Calculated properties

[PBEsol+D3(BJ)] In₃Al₃P₂As₄ in P3m1, No. 156, +1.5% biaxial strain parallel to (0001), zero out-of-plane strain: computed lowest direct bandgap = 0.574 eV
[r2SCAN meta-GGA] Pb₂MgS₃ in I4/mmm, No. 139: computed lowest direct bandgap = 1.566 eV
[HSE06 hybrid DFT] CaTiIrAl in F-43m: computed lowest direct bandgap = 1.821 eV, Voigt–Reuss–Hill shear modulus = 52.45 GPa, Young's modulus (Voigt–Reuss–Hill average) = 139.3 GPa, second-order elastic constant C11 = 209.8 GPa, second-order elastic constant C12 = 98.19 GPa, second-order elastic constant C44 = 50.32 GPa
[HSE06 hybrid DFT] Pb4SnS5 in R-3m: computed lowest direct bandgap = 0.572 eV
[DFT (PBEsol)] sodium trichlorostannate (NaSnCl₃) in Pm, No. 6, cell parameters taken from CuSnCl₃: computed lowest direct bandgap = 2.867 eV
[vdW-DF2] monoclinic AgCNS, biaxial ε_∥ = -1%, (100) plane: computed lowest direct bandgap = 2.585 eV
[HSE12] Hg₂Cd₃Se₄Te in Imm2, No. 44, biaxial ε_∥ = -2%, (100) plane: computed lowest direct bandgap = 0.804 eV
[r2SCAN meta-GGA] CdS in P63mc: computed lowest direct bandgap = 1.480 eV [experiment: CdS (cubic, F-43m): band gap = 2.5 eV (298 K)]
[HSE06 hybrid DFT] CdHgZn₄Se₆ in P3m1, No. 156: computed lowest direct bandgap = 1.155 eV, harmonic average of the effective mass of holes over crystal directions = 0.379 mₑ
[DD-RSH-CAM] Mg₂SnSiAs₄ in I4̄, No. 82: computed lowest direct bandgap = 1.775 eV, median of the optical transition energies = 4.442 eV
[B1WC] MgBe₃Se₄ in P4̄3m, No. 215, +3% biaxial strain parallel to (001), zero out-of-plane strain: computed lowest direct bandgap = 3.511 eV, strain energy = 15.90 meV/atom, average in-plane stress (tensile positive) = 4.340 GPa
[HSE06 hybrid DFT] NiPbBr₆ in R3̄, No. 148: computed lowest direct bandgap = 1.119 eV, harmonic average of the effective mass of holes over crystal directions = 1.184 mₑ
[B1WC] CdSc₂O₄ in Fd3̄m, No. 227, under 4 GPa: computed lowest direct bandgap = 4.320 eV
[HSE06+D3] Ga₅Al₃TeSe₇ in P3m1, No. 156, -2.25% biaxial strain parallel to (0001), zero out-of-plane strain: computed lowest direct bandgap = 1.438 eV, strain energy = 10.13 meV/atom, average in-plane stress (tensile positive) = -2.895 GPa
[HSE06 hybrid DFT] Pd₂TeSeO₆ in Cm, No. 8, under uniaxial strain of +2% in the [010] direction: computed lowest direct bandgap = 2.748 eV, harmonic average of the effective mass of holes over crystal directions = 2.233 mₑ
[r²SCAN0] BaLa₂O₄ in Cmcm, No. 63: computed lowest direct bandgap = 5.108 eV